- hexagonal ZrMn6Al3As3 (zirconium manganese aluminum arsenide) in P-6m2: PET-OMat-S (machine-learned potential) (remark: without LO-TO splitting) top zone-centre optical mode 414 cm^-1
- trigonal ordered In0.5Ga0.5As in P3m1, fixed InGaSb2 cell: GGA-PBEsol (remark: without LO-TO splitting) top zone-centre optical mode 182 cm^-1
- tetragonal LiCuBr2 (lithium copper bromide) in P-4m2, under biaxial strain of +0.75% in the (001) plane: PBE+D3(BJ) (remark: without LO-TO splitting) top zone-centre optical mode 338 cm^-1
- rhombohedral CdGeTi2O6 in R3, fixed MgGeTi2O6 cell: SevenNet-l3i5 (machine-learned potential) (remark: without LO-TO splitting) top zone-centre optical mode 653 cm^-1
- trigonal MgSnN2 (magnesium tin nitride) in P3m1, fixed MgGeN2 cell: GGA-PBE (remark: without LO-TO splitting) top zone-centre optical mode 743 cm^-1
- orthorhombic Al3PAs2 in Imm2: GFN1-xTB (tight binding) (remark: without LO-TO splitting) top zone-centre optical mode 404 cm^-1
- tetragonal Cu2NF in P-4m2: PET-MAD-S 1.6 (machine-learned potential) (remark: without LO-TO splitting) top zone-centre optical mode 664 cm^-1
- half-Heusler TaFeSb in F-43m, +0.5% biaxial strain in the (001) plane: GGA-PBEsol (remark: without LO-TO splitting) top zone-centre optical mode 275 cm^-1